Calculated properties

Compound  Symmetry  Theory  Remark  Surface energy per unit area [J/m²]
LiRb2SbCl6 (111) surface  Fm-3m  r2SCAN meta-GGA  may be polar  0.34